Calculated properties

Task: estimate the HSE06 (relaxed in HSE06) result for vacant O site in amorphous In–Mg–Zn oxide (In:Mg:Zn = 3:1:2) (remark: a learned potential made the glass; not checked against measurements; the RPA puts such levels lower in energy; leaves out sites that trap nothing; some of its traps are shallow in r2SCAN, and may ionise in a larger cell).
Answer: σ of ε(+2/0) over sites 0.28 eV, site-to-site standard deviation of the +2/0 thermodynamic transition level, allowing any energy-lowering hop in each charge state 0.14 eV and std. dev. over sites of the (+2/0) charge-state transition level, both charges at a fixed site 0.23 eV

Task: estimate the DFT (r2SCAN) result for substitutional Cl on the O site in amorphous In-Zn-O (In:Zn = 1:5) (remark: a learned potential made the glass; not checked against measurements; some sites trap no further electrons; some of its traps are shallow in r2SCAN, and may ionise in a larger cell).
Answer: σ of ε(+1/-1) over sites 0.47 eV

Task: estimate the DD-PBE0 result for an O vacancy holding one H in amorphous Ga-Sn oxide (Ga:Sn = 1:1) (remark: a learned potential made the glass; not checked against measurements; some of its traps are shallow in r2SCAN, and may ionise in a larger cell; at some sites another trap is over 1 eV lower).
Answer: σ of ε(+1/-1) over sites 0.37 eV and site-to-site standard deviation of the +1/-1 thermodynamic transition level, allowing any energy-lowering hop in each charge state 0.48 eV

Q: What does DFT (r2SCAN) give for interstitial H in amorphous In-Sc-O with an In/Sc atomic ratio of 5/1 (remark: a learned potential made the glass; not checked against measurements; the RPA puts such levels lower in energy; some of its traps are shallow in r2SCAN, and may ionise in a larger cell)?
A: The σ of ε(+1/-1) over sites is 0.24 eV and the site-to-site standard deviation of the +1/-1 thermodynamic transition level, allowing any energy-lowering hop in each charge state is 0.27 eV.

Task: estimate the DFT (r2SCAN) result for interstitial H in amorphous In-Hf oxide (In:Hf = 5:1) (remark: a learned potential made the glass; not checked against measurements; the RPA puts such levels lower in energy).
Answer: site-to-site spread (1σ) in the (+1/-1) defect level with only the hydride included in charge state -1 0.18 eV

Task: estimate the DD-PBE0 result for V_O containing one H in amorphous Ga_1Sn_2Zn_4O_x (remark: a learned potential made the glass; not checked against measurements; some of its traps are shallow in r2SCAN, and may ionise in a larger cell; at some sites another trap is over 1 eV lower).
Answer: σ of ε(+1/-1) over sites 0.24 eV and site-to-site standard deviation of the +1/-1 thermodynamic transition level, allowing any energy-lowering hop in each charge state 0.28 eV

Task: estimate the HISS result for an O vacancy holding one H in amorphous In-Sn oxide (In:Sn = 5:1) (remark: a learned potential made the glass; not checked against measurements; some of its traps are shallow in r2SCAN, and may ionise in a larger cell; leaves out sites that trap nothing; at some sites another trap is over 1 eV lower).
Answer: σ of ε(+1/-1) over sites 0.41 eV and site-to-site standard deviation of the +1/-1 thermodynamic transition level, allowing any energy-lowering hop in each charge state 0.49 eV

Task: estimate the DFT (r2SCAN) result for F on O's site in amorphous In-Ga-Zn oxide (In:Ga:Zn = 5:1:3) (remark: a learned potential made the glass; not checked against measurements; some sites trap no further electrons; some of its traps are shallow in r2SCAN, and may ionise in a larger cell).
Answer: σ of ε(+1/-1) over sites 0.26 eV

Q: What does DFT (r2SCAN) give for interstitial O in amorphous Ga-Zn oxide (Ga:Zn = 5:1) (remark: a learned potential made the glass; not checked against measurements, and a related check on crystals missed)?
A: The σ of ε(0/-2) over sites is 0.17 eV and the SD over sites of the (0/-2) CTL above the VBM is 0.15 eV.

Task: estimate the HSE06 (relaxed in HSE06) result for substitutional F on the O site in amorphous Ga-Zn-O (Ga:Zn = 2:1) (remark: a learned potential made the glass; not checked against measurements).
Answer: σ of ε(+1/-1) over sites 0.24 eV